Calculated properties

| Formula | System | Method | Remark | log10(k/s⁻¹) from the adsorbed state at 100 °C | log10(k/s⁻¹) from the adsorbed state at 200 °C | log10(k/s⁻¹) from the adsorbed state at 300 °C | log10(k/s⁻¹) from the adsorbed state at 400 °C |
|---|---|---|---|---|---|---|---|
| α-cristobalite SiO2(101) with 4.9 single silanols per nm² | reaction O-H* + Ge(OMe)4 → O-Ge(OMe)3* + MeOH (first ligand exchange), 1.63 nm² cell | transition-state theory on rev-vdW-DF2//r2SCAN+rVV10 | r2SCAN+rVV10 missed its lab check on barriers | 2.4 | 4.4 | 5.7 | 6.6 |